| Compound | Space group | Method | Remark | Result |
|---|---|---|---|---|
| YRu2Zn20 | Fd-3m | r²SCAN | - | elastic stiffness C11 180 GPa; elastic stiffness C12 69.1 GPa; elastic stiffness C44 65.1 GPa |
| CaNiCoF6 | P4_2nm | r2SCAN+U | - | elastic stiffness C11 114 GPa; elastic stiffness C12 98.0 GPa; elastic stiffness C13 77.7 GPa; elastic stiffness C33 178 GPa; elastic stiffness C44 28.7 GPa; elastic stiffness C66 85.2 GPa |
| TiCoRhIr | Pmmm | r²SCAN | - | elastic stiffness C44 178 GPa; elastic stiffness C55 152 GPa; elastic stiffness C66 148 GPa |
| TiGe2F8 | C2/m | r2SCAN+U+rVV10 | elastically unstable | elastic stiffness C44 0.1 GPa; elastic stiffness C55 11.5 GPa; elastic stiffness C66 -3.3 GPa; elastic stiffness C15 1.8 GPa; elastic stiffness C25 4.9 GPa; elastic stiffness C35 0.8 GPa |